{"formula": "orthorhombic PdSiSO₂", "sg": "No. 51", "case": "external pressure of 4 GPa", "xc": "DFT-LDA", "electronic DOS in a window of about ±0.2 eV centered on the Fermi energy [states/eV per atom]": 0.097}
{"formula": "tetragonal AuCu₂SbS₄", "sg": "No. 121", "case": "[001] axis strained uniaxially by +2%", "xc": "r2SCAN meta-GGA", "electronic DOS in a window of about ±0.2 eV centered on the Fermi energy [states/eV per atom]": 0.101, "energy relative to the unstrained structure [meV per atom]": 1.064, "longitudinal stress in uniaxial tension (+) or compression (−) [GPa]": 0.808}
{"formula": "tetragonal Pd₃FeZn₂", "sg": "No. 123", "case": "using the Pd₃FeCu₂ cell parameters", "xc": "HSEsol", "remark": "doubtful: the run may have ended in a false, metastable or unconverged electronic or spin state", "electronic DOS in a window of about ±0.2 eV centered on the Fermi energy [states/eV per atom]": 0.378, "spin polarization around the Fermi energy [%]": -35.56}
{"formula": "ZrHfNbN3", "sg": "P3m1", "xc": "PBEsol+SOC", "electronic DOS in a window of about ±0.2 eV centered on the Fermi energy [states/eV per atom]": 0.344}